Simulation summary

carbon (Fd-3m), titanium replacing carbon at the intrinsic stacking fault on the (111) plane, defect charge of 0 by r²SCAN (VASP) -> relaxation volume far from the fault 12.2 Å^3
beta-silicon nitride, P_Si-H_i pair, charge -2, C1 symmetry, local vibrational mode: the highest of 2, mainly a stretch of N-H by PBEsol at r²SCAN's lattice -> vibrational frequency in the harmonic approximation 3075 1/cm
ScRhGe (P-62m), r2SCAN structure by r2SCAN -> resistivity–mean free path product for transport along a, constant-λ approximation 87.9 ×10⁻¹⁶ Ω m², c-axis ρ₀λ figure of merit in the constant-mean-free-path approximation 6.94 ×10⁻¹⁶ Ω m², ρ·λ (constant-MFP model, with ρ taken as 3/Tr σ) 18.0 ×10⁻¹⁶ Ω m²
iridium monosilicide (Pnma), N_i center, NH3/H2 atmosphere at 1 bar per gas, in the absence of compound formation by PBEsol on rescaled r²SCAN geometries (remark: not checked against measurements) -> log10 of the nitrogen solubility (atoms per host atom) at 100 °C -34.0, log10 of the nitrogen solubility (atoms per host atom) at 400 °C -18.5, log10 of the nitrogen solubility (atoms per host atom) at 800 °C -11.2
added Li atom in a-MgSiO3, charge q = +1, average of all cells by RPA on r²SCAN's orbitals (remark: not checked against measurements; a learned potential made the glass; from 1 of 2 cells) -> change in the 10 Å migration barrier from the lowest site, relative to r2SCAN 0.04 eV
pristine platinum (111) surface, one impact of a neutral 4 eV Xe atom, impact at 45° to the surface normal on a slab at 0 K, incoming line at perpendicular distances of 1.72 and 1.99 Å from two uppermost Pt atoms, depth positive below the highest host atom and negative above by r²SCAN molecular dynamics (remark: one trajectory, not a mean) -> kinetic energy of the projectile at t = 1.3 fs 4.06 eV, kinetic energy of the projectile at t = 27.2 fs 4.09 eV, kinetic energy of the projectile at t = 53.7 fs 4.11 eV, kinetic energy of the projectile at t = 80.2 fs 4.03 eV, kinetic energy of the projectile at t = 107.3 fs 3.62 eV, kinetic energy of the projectile at t = 136.7 fs 2.33 eV
F_O defect in a-In-Ga-O (In/Ga = 3/1), at an O site with original In–O bond lengths of 2.14, 2.19 and 2.28 Å by r2SCAN (remark: a learned potential made the glass; not checked against measurements; one site in one model; in a larger cell the conduction band may take its electrons) -> E_CBM - E(+1/−1) -1.79 eV
aqueous cleavage of the Si-F bond of Si(OH)3-F by water (helped by NH4⁺), microsolvated by 3 extra waters, 1 mol/L etchant, associative route by ωB97M-V/SMD//B3LYP-D4 (remark: this method missed its lab check) -> ΔG‡(25 °C, largest rise from reactants or any earlier minimum) 75.3 kJ mol⁻¹, log₁₀(k_TST/s⁻¹) per bond (25 °C, [etchant] = 1 M) -0.4, log_10 of the per-bond second-order Eyring rate constant (M⁻¹ s⁻¹) at 25 °C in the dilute limit -0.4
indium phosphide (F-43m), (111) intrinsic stacking fault, free-electron density of 10×10²⁰ /cm³ by r2SCAN -> normal displacement across the fault (positive for expansion) -0.003 Å
freestanding ZrO2 membrane with (100) faces and 6 cation layers, derived from the monoclinic P21/c polymorph, H2O coverage of 4 per 28 Å² on each side by r²SCAN+rVV10 (remark: not checked against measurements; some molecules are loosely bound and turn easily; sensitive to the arrangement of H; the k-mesh can miss a band edge) -> ionisation potential referenced to the higher of the two faces' vacuum levels 7.66 eV, surface ionization potential on the side where the vacuum level lies lower 7.57 eV, depth of the conduction band minimum below the higher of the two surface vacuum levels 3.47 eV, electron affinity of the surface with the lower vacuum level 3.38 eV, calculated bandgap (counting any surface states) 4.19 eV
W in place of one Si atom 5.6 Å below the Si-terminated ZrSi2(021) surface, axes c < a < b, W relaxes off the site by rev-vdW-DF2 (remark: this method missed its lab check on pure metals) -> W_Si defect formation energy with chemical potentials from solid W and solid Si 2.54 eV
Pca2₁ HfO2 with 9.38% Ca on cation sites, compensated by vacancies on 4.69% of O sites, σ = 0, Hf29Ca3O61 SQS (one configuration), monodomain, direction 1 = longest axis, direction 3 = +P defined from the fluorite structure by r²SCAN+rVV10 (remark: not checked against measurements; the polar phase is strongly distorted; a more distorted form of the stress-free polar phase is lower) -> C44 66 GPa, C55 57 GPa, C66 83 GPa